gallium arsenide (space group F-43m, no. 216), substitutional Fe on the Ga site at the As core of the vacancy Frank partial, partial with b = 1/3⟨111⟩ bounding a (111) stacking fault, ξ ∥ ⟨110⟩, lowest-energy core of those found, 1 defect per 16.0 Å of line length / dielectric-dependent r²SCAN hybrid on r²SCAN geometries (remark: the same calculation in r2SCAN missed its lab check in Si; includes the potential of a charged line, which depends on the cell) / defect–dislocation interaction energy at defect charge q = -1, with attraction counted as positive: 0.60 eV
α-aluminum oxide, Nb_Al, net spin moment: 2 μB for charge 0, 3 μB for charge -1 / HISS (remark: such values missed their lab check) / free-to-bound emission linewidth at 0 K (electron capture in charge state 0): 0.74 eV / emission bandwidth at 0 K for hole capture by a center of charge -1: 0.76 eV
a Ge dangling bond (backed by two Si and one Ge) with added SH near the interface of SiO2 on relaxed Si0.25Ge0.75(001), 1.4 Å into the Si0.25Ge0.75 from interface 1 / DFT-r2SCAN (remark: one site in one model; the site was built around H, so may be tight; a lower structure may be missing; its depth differs with its charge; not checked against measurements) / SH-radical binding energy (bound if >0), q = 0 before and after binding: 2.12 eV / binding energy (positive if bound) relative to a free SH radical, Fermi level at the VBM of Si0.25Ge0.75: 2.12 eV / energy to remove the bound SH as a free radical, with E_F at mid-gap of Si0.25Ge0.75: 2.12 eV / SH binding energy (positive = bound), free-radical reference, Fermi level at the bottom of the Si0.25Ge0.75 conduction band: 1.93 eV
the aqueous cleavage of the Si-Si bond of SiHF2-SiH3 (a cluster model of silicon) by F⁻ with NH4⁺, 3 further explicit waters, etchant at 1 mol/L, its parts already together, associative path / PBE0-D3(BJ)/SMD//B3LYP-D4 (remark: this method missed its lab check) / complexation free energy at 25 °C (reactant complex minus separated reactants): 26.5 kJ/mol / Gibbs energy of the first transition state relative to the separated reactants (Si-F forms and Si-O forms, 25 °C): 64.7 kJ/mol / relative Gibbs energy of intermediate 1 (adduct, 25 °C, separated reactants = 0): 24.9 kJ/mol / G(TS2) − G(separated reactants) for the Si–Si bond-breaking step at 25 °C: 61.6 kJ/mol / second-intermediate free energy referenced to the free reactants (bond broken, entering group bonded to the centre, 25 °C): 40.4 kJ/mol / G_rel of the product complex (25 °C, reference: infinitely separated reactants): -113.2 kJ/mol